| Compound | Space group | experiment | Functional | Result |
|---|---|---|---|---|
| WGeSi | I4mm, tetragonal | - | DFT (r2SCAN) | crystal density 11.07 g/cm³; cohesive energy (E_coh) 5.57 eV/atom; electronic density of states at the Fermi level N(EF) 0.079 per eV per atom |
| Ge3Ir2Te3 | R-3, rhombohedral | - | r2SCAN+rVV10 | crystal density 9.04 g/cm³; energy above the convex hull of competing phases 36 meV/atom; cohesive energy (E_coh) 4.72 eV/atom |
| CrSeCl | Pmmn, orthorhombic | - | r2SCAN+rVV10 | crystal density 4.31 g/cm³; energy above the convex hull of competing phases 21 meV/atom; cohesive energy (E_coh) 3.75 eV/atom |
| zinc dichloride (ZnCl2) | I-42d, tetragonal | density = 2.91 g/cm³ (α); ZnCl2 (phase not stated): cohesive energy = 2.7263 eV per atom (standard enthalpy of atomisation at 298 K) | r2SCAN+rVV10 | crystal density 3.14 g/cm³; energy above the convex hull of competing phases -737 meV/atom; cohesive energy (E_coh) 2.86 eV/atom |
| LiSbS2 | Cc | - | DFT (r2SCAN) | crystal density 3.65 g/cm³; cohesive energy (E_coh) 3.26 eV/atom |
| ThIr2 | I-42d | - | DFT (r2SCAN) | crystal density 18.10 g/cm³; energy above the convex hull of competing phases 4 meV/atom; cohesive energy (E_coh) 7.60 eV/atom; electronic density of states at the Fermi level N(EF) 0.93 per eV per atom |
| intermetallic LiCaCd | Cmcm, orthorhombic | - | DFT (r2SCAN) | crystal density 3.54 g/cm³; energy above the convex hull of competing phases -10 meV/atom; cohesive energy (E_coh) 1.84 eV/atom; electronic density of states at the Fermi level N(EF) 0.51 per eV per atom |
| ordered Na0.5Li0.5As | P21/c, monoclinic | - | DFT (r2SCAN) | crystal density 3.40 g/cm³; energy above the convex hull of competing phases 19 meV/atom; cohesive energy (E_coh) 2.63 eV/atom |
| barium palladium bismuth sulfide (Ba2PdBiS) | P63/mmc, hexagonal | - | DFT (r2SCAN) | crystal density 6.34 g/cm³; energy above the convex hull of competing phases 24 meV/atom; cohesive energy (E_coh) 4.14 eV/atom; electronic density of states at the Fermi level N(EF) 0.42 per eV per atom |
| RbAuTe | Cmcm | - | r2SCAN+rVV10 | crystal density 6.17 g/cm³; energy above the convex hull of competing phases 34 meV/atom; cohesive energy (E_coh) 3.09 eV/atom |
| intermetallic Zr3Nb2NiBi3 | P63/mcm, hexagonal | - | DFT (r2SCAN) | crystal density 10.20 g/cm³; energy above the convex hull of competing phases 88 meV/atom; cohesive energy (E_coh) 4.89 eV/atom; electronic density of states at the Fermi level N(EF) 0.63 per eV per atom |
| intermetallic CaMg2Cd2 | P4/mbm, tetragonal | - | DFT (r2SCAN) | crystal density 4.26 g/cm³; energy above the convex hull of competing phases 91 meV/atom; cohesive energy (E_coh) 1.66 eV/atom; electronic density of states at the Fermi level N(EF) 0.44 per eV per atom |
| TiSnO4 | Cmm2 | - | DFT (r2SCAN) | crystal density 5.65 g/cm³; cohesive energy (E_coh) 5.79 eV/atom |
| scandium niobate (ScNbO4) | I41md, tetragonal | - | DFT (PBEsol) | crystal density 4.75 g/cm³ |
| Rb3Cd4In6 | I4/mmm | - | r2SCAN+rVV10 | crystal density 5.24 g/cm³; cohesive energy (E_coh) 1.87 eV/atom; electronic density of states at the Fermi level N(EF) 0.447 per eV per atom |
| chalcopyrite lithium gallium telluride | - | - | DFT (r2SCAN) | crystal density 4.59 g/cm³; energy above the convex hull of competing phases -30 meV/atom; cohesive energy (E_coh) 2.98 eV/atom |